1. unsupported (010) nanosheet comprising 6 cationic layers of antipolar Pbca-Hf₀.₅Zr₀.₅O₂, indexed on a 10.0 × 5.2 × 5.1 Å cell, Hf and Zr in alternate planes, with 2 × (O replaced by 2 F) on each face per 51 Å² cell: r2SCAN+rVV10 (remark: not checked against measurements) average bond length of 2-fold coordinated F at the surface with the higher vacuum level 2.13 Å, mean Bader charge qB of fluorine with 2 cation neighbours at the face where the vacuum level is higher -0.75 e, average bond length of 2-fold coordinated O at the surface with the higher vacuum level 1.96 Å, mean Bader charge qB of oxygen with 2 cation neighbours at the face where the vacuum level is higher -1.22 e, average bond length of 3-fold coordinated O at the surface with the higher vacuum level 2.11 Å, mean Bader charge qB of oxygen with 3 cation neighbours at the face where the vacuum level is higher -1.33 e